Calculated properties

DD-PBE0 on HSE06 geometries predicts that Mg on Al's site next to N on O's site in alpha-Al2O3 (R-3c) (charge +1, spin 1/2, about C1 symmetry, nucleus: Al with 6 O at 1.83 to 1.98 Å, 2.84 Å from the atom with the most spin) (remark: the isotropic part lacks core polarization) has an isotropic ²⁷Al hyperfine coupling a of 18.3 MHz and an axial ²⁷Al hyperfine coupling b (A∥ = a + 2b) of 2.38 MHz. LAK on r2SCAN geometries gives an O atom (neighbours Zn at 1.79 Å (which has 3 O), Zn at 1.91 Å (4 O), Zn at 1.91 Å (4 O); 3.02 Å from the defect) at an O vacancy (charge 0; the missing O was bonded to 1 Ga and 2 Zn; nearest metals Ga at 1.5 Å, Zn at 1.5 Å, Zn at 2.2 Å, Zn at 3.2 Å and Zn at 3.6 Å) in amorphous Ga-Zn-O with Ga:Zn = 1:5 (remark: such values missed their lab check; a learned potential made the glass) a quadrupole coupling C_Q of ¹⁷O of 3.32 MHz and a field-gradient asymmetry η of 0.89. r²SCAN gives substitutional Ir on the Zr site (IrZr) in monoclinic ZrO$_{2}$ (spin magnetic moments of 1 and 0 μB in charge states -4 and -5, respectively) (remark: it has rearranged away from the named sites; one charge is never the lowest (negative U); such values missed their lab check) a relaxation energy (charge -4, from the geometry of charge -5) of 0.97 eV, a Huang Rhys factor (charge -4, from the geometry of charge -5) of 34, an effective phonon energy (charge -4, along the -4/-5 configuration coordinate) of 23 meV, a relaxation energy (charge -5, from the geometry of charge -4) of 0.94 eV, a Huang Rhys factor (charge -5, from the geometry of charge -4) of 33 and an effective phonon energy (charge -5, along the -4/-5 configuration coordinate) of 22 meV. optB88-vdW on rev-vdW-DF2 geometries gives an ordered monolayer of the phosphonic acid C6H6F9O3P (R-PO(OH)2 → RPO3H* + ½ H2, R = 1H,1H,2H,2H-perfluorohexyl) on bare Pt(111) (remark: not checked against measurements; a small difference, which magnifies errors) a reaction energy per added molecule (on going from 2.50 to 3.00 per nm², negative if favourable) of -1.7 eV and a reaction energy per added molecule (on going from 3.00 to 3.75 per nm², negative if favourable) of -1.8 eV. r2SCAN+rVV10 predicts that the reaction InCH3(g) → InCH3* (adsorption of a growth species) on bare AlAs(001)-c(4×4)β (simulation cell of area 1.28 nm²) (remark: a bond of the slab itself opens) has a change in the cell's outward dipole (with the molecule adsorbed, from the slab before adsorption) of 0.05 e Å. r²SCAN predicts that an In atom (bonded to 5 O; 3.11 Å from the defect) at interstitial H (charge +1; as a hydroxyl; nearest metals Ga at 2.4 Å, Ga at 2.5 Å, In at 2.7 Å, Ga at 2.9 Å and Ga at 3.0 Å) in amorphous In-Ga-Zn oxide (In:Ga:Zn = 2:3:1) (remark: not checked against measurements; a learned potential made the glass; without the cell's charged background, about 0.2 eV higher per unit of positive charge; with the core hole its sign may differ) has an initial-state In 1s binding-energy shift (relative to its element's mean in the defect-free film) of 0.28 eV and an initial-state In 1s binding-energy shift (relative to the same atom without the defect) of 0.05 eV. HSE06 predicts that the O-vacancy pair (OC–VSi) in 3C-SiC (lowest-energy structure taken separately for each charge) (remark: the spin is unsure; not checked against measurements) has a transition level above valence band (+1/0) of 1.14 eV, a pressure coefficient of the transition level's height above the valence band (+1/0) of -9 meV/GPa and a pressure coefficient of the transition level's depth below the conduction band (+1/0) of 7 meV/GPa. HSE06 predicts that the F-vacancy pair (FO–VO) in hexagonal La$_{2}$O$_{3}$ (charge -3, spin 1, on the O site with 6 La at a mean 2.73 Å and the O site with 4 La at a mean 2.39 Å, about C1 symmetry, nucleus: O with 4 La at 2.30 to 2.46 Å, 2.43 Å from the atom with the most spin) (remark: the ground state is unsure) has a principal ¹⁷O hyperfine value (smallest in size) of 1.34 MHz, a principal ¹⁷O hyperfine value (middle in size) of -1.69 MHz, a principal ¹⁷O hyperfine value (largest in size) of -4.43 MHz and a core-polarization part of the isotropic ¹⁷O hyperfine coupling of 2.05 MHz. r2SCAN+rVV10 predicts that the reaction O-Pd(acac)* + N2H4 → O-Pd(NHNH2)* + Hacac (co-reactant's ligand exchange; following O-H* + Pd(acac)2 → O-Pd(acac)* + Hacac; the grafted Pd is bonded to one O and one OH of the surface) on (101) surface of α-cristobalite SiO$_{2}$ with 4.9 Q³ silanols per nm² (simulation cell of area 1.63 nm²) (remark: not checked against measurements; includes a rearrangement of the surface) has an adsorption energy before reaction (negative if bound) of -1.81 eV. ωB97M-V/SMD//B3LYP-D4 gives low-k OSG Si-O scission by 2 HF (aqueous, cluster model Si(CH$_{3}$)(OH)$_{2}$-OSi(OH)$_{3}$) (3 extra explicit H2O, [preassociated etchant] = 1 M, associative mechanism) (remark: this method missed its lab check) a gas-phase electronic part of the Gibbs energy barrier at 25 °C of 10.5 kJ/mol, a continuum solvation part of the Gibbs energy barrier at 25 °C of -16.7 kJ/mol, a zero-point part of the Gibbs energy barrier at 25 °C of 15.2 kJ/mol, a thermal enthalpy part of the Gibbs energy barrier at 25 °C of -2.6 kJ/mol and an entropic (-TΔS) part of the Gibbs energy barrier at 25 °C of 60.2 kJ/mol. r2SCAN+rVV10 predicts that the reaction Si-Si + HCl → Si-Cl + H-Si of one molecule with one Si-Si bond in a-Si:H with 10 at.% H (H$_{12}$Si$_{108}$ model) (one typical bond, r = 2.41 Å, CN = 4 for the attacked Si and 4 for the leaving Si, all neighbors Si, leaving-atom angles to the bond 90°/107°/118°) (remark: this method missed its lab check on reaction energies; a learned potential made the glass; some cells of the glass have a lower form) has a free energy of reaction (each gas at 1 bar, 25 °C) of -0.04 eV, a free energy of reaction (each gas at 1 bar, 400 °C) of 0.54 eV and a free energy of reaction (each gas at 1 bar, 900 °C) of 1.29 eV. r2SCAN ΔSCF on r2SCAN+rVV10 geometries gives a Cl atom (bonded to Nb; Cl-Nb 2.32 Å; one of 3 alike) of intact adsorbed NbCl5 on amorphous HfO$_{2}$ surface at a coverage of 6.7 OH per nm² (adsorbed at a surface density of 0.84 × 10¹⁴ per cm²) (remark: not checked against measurements; one small patch, and a learned potential made the glass; a bond of the surface opens) a core-level Cl 2p3/2 binding-energy shift (relative to Cl bonded to Nb in gaseous NbCl5, a mean over 5 such atoms) of -3.09 eV, an initial-state part of the Cl 2p3/2 shift (relative to Cl bonded to Nb in gaseous NbCl5, a mean over 5 such atoms) of -2.20 eV and a final-state (screening) part of the Cl 2p3/2 shift (relative to Cl bonded to Nb in gaseous NbCl5, a mean over 5 such atoms) of -0.89 eV. r2SCAN+rVV10//rev-vdW-DF2 predicts that H$_{2}$O* + F* → HF* + OH* on Rh(100) (remark: not checked against measurements) has a reaction energy (each species adsorbed separately) of 0.23 eV. PBEsol predicts that Mn in place of Mo at the CSL interface of tetragonal MoSi$_{2}$(110) with β-Si$_{3}$N$_{4}$(0001) (one impurity atom per 0.53 nm², near-coincidence match of 3:1 surface cells, in-plane rotation 29.9°, misfit accommodated by straining Si$_{3}$N$_{4}$ 3.1% and 2.8%) (remark: not checked against measurements; an idealized interface, with no sites tried inside the Si3N4) has a segregation energy from a substitutional site in bulk MoSi2 (negative if bound) (most stable site) of -1.87 eV. rev-vdW-DF2 predicts that the reaction Ru(EtCp)2* → Ru(EtCp)* + (EtCp)* on Al-terminated RuAl(100) precovered with 13.6 H per nm² (1.61 nm² cell) (remark: DFT didn't follow the whole path) has a Ru-C distance in the transition state (breaking bond) of 2.29 Å, a magnitude of the transition state's imaginary frequency (rigid slab) of 88 cm-1, a net Bader charge on the adsorbate in the transition state of -1.40 e and a zero-point correction to the forward barrier of -0.15 eV. optB88-vdW//rev-vdW-DF2 gives Mo(CH2CHCH2)Cp(CO)2 adsorbed on Mo(321) precovered with 10.8 O per nm² (A = 1.67 nm²) (remark: the same calculation in rev-vdW-DF2 missed its lab check on clean surfaces; an adsorbed state may be short-lived; it may split as it lands) an adsorption energy (negative if bound) of -1.06 eV. r²SCAN predicts that an O atom (neighbours In at 2.01 Å (which has 6 O), In at 2.10 Å (6 O), In at 2.11 Å (6 O)) in amorphous In-Ga-Zn oxide (In:Ga:Zn = 10:1:1) (defect-free, quenched sample 7) (remark: not checked against measurements; a learned potential made the glass) has an initial-state O 1s binding-energy shift (relative to its element's mean in the defect-free film) of -0.77 eV. harmonic transition-state theory on RPBE//rev-vdW-DF2 predicts that the reaction Ru(Me-amd)2(CO)2* → Ru(CH3NC(CH3)NCH2)(Me-amd)(CO)2* + H* on Ru(10-15) precovered with 5.9 CO per nm² (1.69 nm² cell, Me-amd: N,N'-dimethylacetamidinate) (remark: any barrier to entering the layer is left out; may be too fast, as any rise to the separated fragments isn't counted) has a log10 of the reaction probability per collision from the gas (300 °C, if the layer doesn't block it) of -24.4. LAK ΔSCF on r2SCAN geometries gives an O atom (neighbours In at 2.04 Å (which has 4 O), In at 2.10 Å (5 O), In at 2.10 Å (6 O); 2.86 Å from the defect) at an O vacancy holding one H (charge +1; as H on metal; the missing O was bonded to 4 In; nearest metals In at 2.0 Å, In at 2.3 Å, In at 2.4 Å, In at 2.8 Å and In at 4.0 Å) in In$_{2}$O$_{3}$ with an amorphous structure (remark: not checked against measurements; a learned potential made the glass; without the cell's charged background, about 0.2 eV higher per unit of positive charge) a core-level O 1s binding-energy shift (relative to its element's mean in the defect-free film) of -0.05 eV. HISS gives substitutional C on the Al site (CAl) in AlN (overall spin moment 0 μB when the defect charge is -1, 1 μB when it is -2, metastable arrangement when it is -1) (remark: it has rearranged away from the named sites; one charge is never the lowest (negative U); one vibration describes it poorly; from an extrapolated curve; such values missed their lab check) a Huang Rhys factor (charge -2, from the geometry of charge -1) of 69. HSE06 gives the C-Ti pair (CO–TiGa) in beta-Ga$_{2}$O$_{3}$ (C2/m, monoclinic) (charge 0, spin 1/2, on the Ga site with 6 O at a mean 2.00 Å and the O site with 3 Ga at a mean 1.87 Å, about Cs symmetry, nucleus: Ga with 4 O at 1.83 to 1.87 Å, 3.32 Å from the atom with the most spin, mean of 2 alike) (remark: this charge is never the stable one) a quadrupole coupling eQVzz/h of ⁶⁹Ga of 13.7 MHz, a field-gradient asymmetry η of 0.68, a net spin on the atom (in its Voronoi cell) of -0.001 electrons and a net p spin on the atom (in its PAW sphere) of -0.001 electrons. DD-RSH-CAM gives Pd on Al's site in Al8SbAs7 (F-43m) (an ordered alloy, on the 16e site with 3 As + 1 Sb neighbours at a mean 2.49 Å) (remark: a lower state may be missing) an emission width at 300 K (hole capture at charge -1) of 0.25 eV. harmonic transition-state theory on RPBE//rev-vdW-DF2 gives the reaction Ir(hfac)(CO)2* → Ir(CO)2* + hfac* on Ir(111) precovered with 4.3 C2H5 per nm² (1.61 nm² cell, hfac: hexafluoroacetylacetonate) (remark: the barrier may be too high, as the path starts above the reactants' lowest state; any barrier to entering the layer is left out; may be too fast, as any rise to the separated fragments isn't counted) a log10 of the reaction probability per collision from the gas (300 °C, if the layer doesn't block it) of -45.9. r2SCAN+rVV10 predicts that the reaction N-H* + SiH3(NEt2) → N-SiH3* + HNEt2 (first ligand exchange) on (0001) surface of β-Si$_{3}$N$_{4}$ covered with NH$_{2}$ (6.0 nm⁻²) and NH (6.0 nm⁻²) (simulation cell of area 1.50 nm²) has a highest occupied level of the slab (before the step, relative to vacuum) of -4.24 eV, a lowest unoccupied level of the slab (before the step, relative to vacuum) of -0.54 eV and a change in the cell's outward dipole (at the transition state, from the surface before the step) of -0.09 e Å. PBEsol on r2SCAN+rVV10 geometries predicts that the TaN/o-Hf$_{0.5}$Zr$_{0.5}$O$_{2}$/TaN stack in short circuit ((001)-oriented Pca2_1 film, Ta-terminated (111) electrodes) (8 cation planes thick, ordered alloy, rock-salt TaN strained to fit the film, abrupt single-domain model, polarization counted from cubic fluorite, with 1 O removed for each outermost cation at its top interface, polarized toward the top interface) (remark: not checked against measurements; an electrode reconstructed; an electrode reconstructed in the reference capacitor; includes any change in the interface's reconstruction) has an energy change from the stoichiometric interface (relative to O2 at 0 K, uncorrected) of 4.85 eV per O removed. HSE06 gives a vacancy of Se next to a vacancy of Zn in zinc-blende ZnSe (F-43m) (in its lowest form at each charge) (remark: not checked against measurements) a relaxation volume (charge -2, Fermi level at the valence band top) of -37.8 Å³, a relaxation volume (charge -2, Fermi level at the conduction band bottom) of -60.9 Å³, a slope of the formation energy with tensile biaxial strain in the (001) plane (charge -2, Fermi level at the valence band top) of 125 meV/%, a slope of the formation energy with tensile strain under uniaxial stress along [110] (charge -2, Fermi level at the valence band top, minimum over orientations) of 39 meV/% and a slope of the formation energy with tensile strain under uniaxial stress along [110] (charge -2, Fermi level at the valence band top, maximum over orientations) of 86 meV/%. r2SCAN-D4/SMD//B3LYP-D4 gives Si-Si bond scission of SiH$_{3}$-SiH$_{3}$ by water in aqueous solution (silicon cluster model) (microsolvated by 6 additional waters, in pure water, associative channel) (remark: this method missed its lab check) a Gibbs energy of the reactant complex relative to the separated reactants (25 °C) of 25.0 kJ/mol, a Gibbs energy of the first transition state relative to the separated reactants (Si-O forms and 2 H transfers, 25 °C) of 95.8 kJ/mol, a Gibbs energy of the first intermediate relative to the separated reactants (adduct, 25 °C) of 92.2 kJ/mol, a Gibbs energy of the second transition state relative to the separated reactants (Si-Si breaks, 25 °C) of 113.6 kJ/mol, a Gibbs energy of the second intermediate relative to the separated reactants (with the bond broken and a new group on the center, 25 °C) of 92.7 kJ/mol and a Gibbs energy of the third transition state relative to the separated reactants (H transfer, 25 °C) of 88.1 kJ/mol. RPBE on rescaled r2SCAN geometries predicts that an unsupported nanowire of diameter 0.82 nm with its axis along [0001], made of Pd$_{2}$Al$_{3}$ (P$\bar{3}$m1, trigonal) (17 atoms per unit cell, composition Al$_{10}$Pd$_{7}$) (remark: not checked against measurements) has an excess energy over the bulk crystal (0 K, surplus atoms referred to Pd metal) of 0.624 eV/atom and an excess energy per nominal surface area (0 K, surplus atoms referred to Pd metal) of 1.25 J/m². binary-encounter-Bethe (BEB) theory on G0W0 levels//ωB97X-D3(BJ) predicts that gaseous SnF3Br (name: bromotrifluorotin) (remark: this method missed its lab check) has a peak total electron-impact ionization cross section of 9.89 Å². HISS gives substitutional Os on the Ti site (OsTi) in antiferrodistortive SrTiO$_{3}$ (spin magnetic moments of 1 and 0 μB in charge states -1 and -2, respectively) (remark: depends on the cell's size; may include a distortion of the host itself) a mass-weighted displacement ΔQ between the charge states (-1/-2) of 1.62 amu^½ Å and a largest displacement of an atom between the charge states (-1/-2) of 0.07 Å. r2SCAN+rVV10 predicts that a substrate-free ZrO$_{2}$ film 6 cation layers thick, cut parallel to the (101) plane of the tetragonal P42/nmc crystal (3.6 × 3.6 × 5.2 Å indexing cell, p(1×2), bare, 2 Al_Zr with 1 V_O per 91 Å² cell, surface-cation-layer dopants) (remark: not checked against measurements) has a solution energy (taking up corundum and giving off monoclinic ZrO2) of 0.629 eV per Al and a change on doping in the vacuum-level step (face near the dopants minus far face) of 0.07 eV. HSE06 predicts that the Bi-Te pair (BiSi–TeSi) in Si (lowest-energy structure taken separately for each charge) has a relaxation volume (charge +1, Fermi level at the valence band top) of 26.3 Å³, a relaxation volume (charge +1, Fermi level at the conduction band bottom) of 23.4 Å³, a slope of the formation energy with tensile biaxial strain in the (001) plane (charge +1, Fermi level at the valence band top) of -202 meV/%, a slope of the formation energy with tensile strain under uniaxial stress along [110] (charge +1, Fermi level at the valence band top, minimum over orientations) of -113 meV/% and a slope of the formation energy with tensile strain under uniaxial stress along [110] (charge +1, Fermi level at the valence band top, maximum over orientations) of -75 meV/%.